First-principles data

Calculations on the (0 0 1) surface plane of Ta2Mn (space group I4/mmm) (14.5 Å thick) with r2SCAN yield a density of states within about 0.2 eV of the Fermi level of 0.665 states/eV per atom.
Calculations on ZrTiSiGeTe2 (space group Pmm2) with LDA (remark: doubtful: it includes the strain energy of another functional's geometry) yield an energy of mixing from ZrTiGe2Te2 and ZrTiSi2Te2 in the P4mm structure of 7.939 meV/atom.
With r2SCAN+D3(BJ)+SOC, we obtain for the neutral Sc vacancy in Sc2ZrIr9 (space group P4/mmm) (supercell size: 24 atoms) a density of states within about 0.4 eV of the Fermi level of 0.841 states/eV per atom.
With r2SCAN, we obtain for CaBe2Ge2-type TbIr2Si2 a density of states within about 0.2 eV of the Fermi level of 0.479 states/eV per atom, a spin polarisation near the Fermi level of -5.75 % and a largest spin moment on one atom of 6.041 μB. Experimentally, TbIr2Si2 (I, I4/mmm) has an ordered moment of 8.1 μB (for Tb).
With LDA+U, we obtain for AuFeF6 (space group P-1) a net magnetic moment of 0.6 μB per atom.
Calculations on a (100) film of BaPt2Zn4 (about 8 Å thick (on the ordered crystal's own axes), with Mg for the outermost Zn) with HSEsol yield a density of states within about 0.2 eV of the Fermi level of 0.334 states/eV per atom.
Calculations on GeSi2O6 (space group C2/c) with r2SCAN yield a lattice constant a of 10.50 Å, a lattice constant b of 11.03 Å, a lattice constant c of 5.120 Å, a density of 2.865 g/cm³, a mean distance to the nearest neighbour of 1.628 Å and a β of the conventional cell of 118.5 °.
Calculations on P substituting for Se (site 3 of 5) in NbW3Se5Te3 (space group P3m1) (1 in 15) with HSE06 yield a density of states within about 0.4 eV of the Fermi level of 0.294 states/eV per atom.
With r2SCAN+rVV10, we obtain for VHf2Se2S4 (space group C2/m) a net magnetic moment of 0.1 μB per atom.
With r2SCAN, we obtain for Mn8Co4SiGe3 (space group P-43m) a net magnetic moment of 2.2 μB per atom.
With v2-sregTM, we obtain for a neutral Br interstitial in PbBrI (space group R-3m) (supercell size: 24 atoms) a net spin moment of the cell of 0.986 μB and a largest spin moment on one atom of 0.205 μB.
With HISS, we obtain for the (11-20) surface of SrCaNiZn (space group R3m) (4.2 Å film) a density of states within about 0.2 eV of the Fermi level of 0.369 states/eV per atom.
Calculations on a neutral He interstitial defect in LaCoPoO6 (space group P312) (27-atom supercell, elemental reference states) with r2SCAN+rVV10 (remark: doubtful: it includes the strain energy of another functional's geometry) yield a formation energy of 0.6 eV.
With MACE-MPA-0 (machine-learned potential), we obtain for Ho2SbO2 (space group I4/mmm) an elastic constant C44 of 16.59 GPa, a Poisson's ratio (Hill average) of 0.345, a longitudinal speed of sound in a polycrystal of 3.847 km/s, a transverse speed of sound in a polycrystal of 1.870 km/s and an elastic Debye temperature of 233.7 K.
With DD-r2SCANH, we obtain for a neutral O vacancy (3-fold site) in MgC2O4 (space group P21/c) (28-atom cell) (remark: doubtful) a calculated widest gap near the Fermi level of 5.055 eV.
With r2SCAN, we obtain for a Li-on-Ga substitution in MgPd2Ga (space group P4/mmm) (on 1 of 8 sublattice sites) a lattice constant a of 4.214 Å, a lattice constant c of 3.352 Å, a mean distance from the doped site to its 8 nearest neighbours of 2.747 Å and a change in volume per atom of -0.178 %.